| crystal | space group | case | method | remark | ΔE_sub [eV] |
|---|---|---|---|---|---|
| Zn₇S₄Te₃ | R3m, No. 160 | Sb(Te) center (site 1 of 3), site fraction 1/9 | optPBE-vdW | doubtful: it includes the strain energy of another functional's geometry | 1.2 |
| anti-bixbyite magnesium nitride | - | Se(Mg) center, site fraction 1/24 | r²SCAN+D3(BJ) | - | 4.7 |
| AlGaPdRu | Pmmm, No. 47 | Hg(Ga) center, site fraction 1/8 | PBEsol | - | 1.7 |
| MoW₃S₃Se₅ | Pm, No. 6 | Sb(Mo) center, site fraction 1/4 | rVV10 | - | 4.5 |
| WMo3P6As2 | Cm | Te substituting for P (site 2 of 6), 1 in 18 | HSE06 | - | 2.5 |
| tetragonal strontium titanate | I4/mcm, No. 140 | Se(Ti) center, site fraction 1/8 | SOGGA | - | 8.2 |
| CuAu₅Mg₄ | P4/mmm, No. 123 | Cd(Mg) center (8-fold site), site fraction 1/16 | rev-vdW-DF2 | doubtful: it includes the strain energy of another functional's geometry | 0.8 |
| Co₆CaAs₄ | P-6m2, No. 187 | Rh(Co) center (11-fold site), site fraction 1/18 | SOGGA | - | -0.3 |